Simulation summary

ZrTaMoSi6 (space group No. 3) by DFT (PBEsol) => atomic volume 14.5 Å3/atom
LiCaGaAs2 (space group P3m1), -3.6% biaxial strain in the (0001) plane by SevenNet-l3i5+D3(BJ) (machine-learned potential) => atomic volume 19.6 Å3/atom
Li2BiSbO6 (space group No. 83), at 6 GPa by PET-OMAD-S (machine-learned potential) => atomic volume 11.5 Å3/atom
CuSn4 (space group No. 68), -1.5% (010) biaxial strain by r2SCAN meta-GGA => atomic volume 23.6 Å3/atom
BaCaZr2O6 (space group No. 123) by DFT (PBEsol) => atomic volume 14.2 Å3/atom
ordered SnSe0.2Te0.8 (space group No. 166), +0.5% (0001) biaxial strain by MACE-MPA-0 (machine-learned potential) => atomic volume 31.7 Å3/atom
ordered In1.5Ga0.5S3 (space group No. 146), +0.75% uniaxial strain parallel to [11-20] by DFT (PBE) => atomic volume 21.9 Å3/atom
HfGe2SiO8 (space group No. 5) by DFT (PBE) => atomic volume 17.6 Å3/atom